{"formula": "Ti6CoCu5", "sg": "Cmm2", "case": "(010) surface, 6.5 Å film", "xc": "DFT-LDA", "electronic density of states near the Fermi level (within about 0.2 eV) [states/eV per atom]": 0.873}
{"formula": "MoPd4", "sg": "R-3m", "xc": "HSE03", "electronic density of states near the Fermi level (within about 0.2 eV) [states/eV per atom]": 0.929}
{"formula": "Ni2GaS3(010) surface", "sg": "Cc", "case": "5.4-Å-thick slab", "xc": "HISS", "electronic density of states near the Fermi level (within about 0.2 eV) [states/eV per atom]": 0.589}
{"formula": "Ca3FeN3(001) surface", "sg": "Cmcm", "case": "7.4-Å-thick slab", "xc": "GGA-PBEsol", "electronic density of states near the Fermi level (within about 0.2 eV) [states/eV per atom]": 0.315, "degree of spin polarisation around EF [%]": 17.96, "maximum spin magnetic moment on a single atom [μ_B]": 1.886}
{"formula": "Sc2Pd2Ga", "sg": "Immm", "case": "(100) surface, 4.3 Å film", "xc": "r2SCAN meta-GGA", "electronic density of states near the Fermi level (within about 0.2 eV) [states/eV per atom]": 0.709}
{"formula": "BaCu2Si(11-20) surface", "sg": "P63/mmc", "case": "10.3-Å-thick slab", "xc": "HSE06 hybrid DFT", "remark": "doubtful", "electronic density of states near the Fermi level (within about 0.2 eV) [states/eV per atom]": 0.194}
{"formula": "TbCuSb2(101) surface", "sg": "P4/nmm", "case": "7.8-Å-thick slab", "xc": "GGA-PBEsol", "electronic density of states near the Fermi level (within about 0.2 eV) [states/eV per atom]": 2.008, "degree of spin polarisation around EF [%]": -84.51, "maximum spin magnetic moment on a single atom [μ_B]": 5.793}
{"formula": "MoRhP(010) surface", "sg": "Pnma", "case": "3.9-Å-thick slab", "xc": "GGA-PBEsol", "electronic density of states near the Fermi level (within about 0.2 eV) [states/eV per atom]": 1.200}